Crystal; Symmetry; Functional; Result; measured
LaTi4S8; #166; r2SCAN, quasi-harmonic to first order; "mean linear thermal expansion at 300 K by r2SCAN 10.8 10⁻⁶/K; mean linear thermal expansion from 300 to 1000 K by r2SCAN 12.1 10⁻⁶/K; mean Grüneisen parameter at 300 K by r2SCAN 1.08; thermal pressure coefficient at 300 K by r2SCAN 1.87 MPa/K"; -
YNi5B2; Immm; r2SCAN, quasi-harmonic to first order; "mean linear thermal expansion at 300 K by r2SCAN 10.19 10⁻⁶/K; mean linear thermal expansion from 300 to 1000 K by r2SCAN 11.3 10⁻⁶/K; mean Grüneisen parameter at 300 K by r2SCAN 1.77; thermal pressure coefficient at 300 K by r2SCAN 5.79 MPa/K"; -
La2Cu2Al; #15; r2SCAN, quasi-harmonic to first order; "mean linear thermal expansion at 300 K by r2SCAN 12.3 10⁻⁶/K; mean linear thermal expansion from 300 to 1000 K by r2SCAN 12.7 10⁻⁶/K; mean Grüneisen parameter at 300 K by r2SCAN 1.25; thermal pressure coefficient at 300 K by r2SCAN 2.27 MPa/K"; -
chrysoberyl (BeAl2O4); -; r2SCAN, quasi-harmonic to first order; "mean linear thermal expansion at 300 K by r2SCAN 5.7 10⁻⁶/K; mean linear thermal expansion from 300 to 1000 K by r2SCAN 8.0 10⁻⁶/K; mean Grüneisen parameter at 300 K by r2SCAN 1.29; thermal pressure coefficient at 300 K by r2SCAN 3.90 MPa/K"; linear thermal expansion coefficient 6.5 10⁻⁶/K (single crystal), Grüneisen parameter 1.272 (olivine, 298 K, ultrasonic pulse)
Ti5InSb2; #140; r2SCAN, quasi-harmonic to first order; "mean linear thermal expansion at 300 K by r2SCAN 10.2 10⁻⁶/K; mean linear thermal expansion from 300 to 1000 K by r2SCAN 10.9 10⁻⁶/K; mean Grüneisen parameter at 300 K by r2SCAN 1.69; thermal pressure coefficient at 300 K by r2SCAN 3.60 MPa/K"; -
MAB phase Mn2AlB2; Cmmm; r2SCAN, quasi-harmonic to first order; "mean linear thermal expansion at 300 K by r2SCAN 12.2 10⁻⁶/K; mean Grüneisen parameter at 300 K by r2SCAN 1.42; thermal pressure coefficient at 300 K by r2SCAN 4.56 MPa/K; thermal expansion along a at 300 K by r2SCAN 7.6 10⁻⁶/K; thermal expansion along b at 300 K by r2SCAN 8.1 10⁻⁶/K; thermal expansion along c at 300 K by r2SCAN 21.0 10⁻⁶/K"; -
hexagonal Pd2Ge; #189; r2SCAN, quasi-harmonic to first order; "mean linear thermal expansion at 300 K by r2SCAN 14.18 10⁻⁶/K; mean linear thermal expansion from 300 to 1000 K by r2SCAN 14.6 10⁻⁶/K; mean Grüneisen parameter at 300 K by r2SCAN 2.60; thermal pressure coefficient at 300 K by r2SCAN 6.87 MPa/K"; -
cristobalite-type BAsO4; I-4; r2SCAN, quasi-harmonic to first order; "mean linear thermal expansion at 300 K by r2SCAN 5.3 10⁻⁶/K; mean linear thermal expansion from 300 to 1000 K by r2SCAN 7.5 10⁻⁶/K; mean Grüneisen parameter at 300 K by r2SCAN 0.41; thermal pressure coefficient at 300 K by r2SCAN 0.86 MPa/K"; -
La2Al2Sn3; #12; r2SCAN, quasi-harmonic to first order; "mean linear thermal expansion at 300 K by r2SCAN 12.62 10⁻⁶/K; mean linear thermal expansion from 300 to 1000 K by r2SCAN 13.2 10⁻⁶/K; mean Grüneisen parameter at 300 K by r2SCAN 1.38; thermal pressure coefficient at 300 K by r2SCAN 1.97 MPa/K"; -
Ca3ZnAl4O10; #29; r2SCAN, quasi-harmonic to first order; "mean linear thermal expansion at 300 K by r2SCAN 7.5 10⁻⁶/K; mean linear thermal expansion from 300 to 1000 K by r2SCAN 9.1 10⁻⁶/K; mean Grüneisen parameter at 300 K by r2SCAN 0.99; thermal pressure coefficient at 300 K by r2SCAN 2.31 MPa/K"; -
Hf8C5; R-3m; r2SCAN, quasi-harmonic to first order; "mean linear thermal expansion at 300 K by r2SCAN 5.0 10⁻⁶/K; mean linear thermal expansion from 300 to 1000 K by r2SCAN 5.84 10⁻⁶/K; mean Grüneisen parameter at 300 K by r2SCAN 1.18; thermal pressure coefficient at 300 K by r2SCAN 2.62 MPa/K"; -
HfNi3Ge2; #12; r2SCAN, quasi-harmonic to first order; "mean linear thermal expansion at 300 K by r2SCAN 10.4 10⁻⁶/K; mean linear thermal expansion from 300 to 1000 K by r2SCAN 11.0 10⁻⁶/K; mean Grüneisen parameter at 300 K by r2SCAN 1.89; thermal pressure coefficient at 300 K by r2SCAN 5.39 MPa/K"; -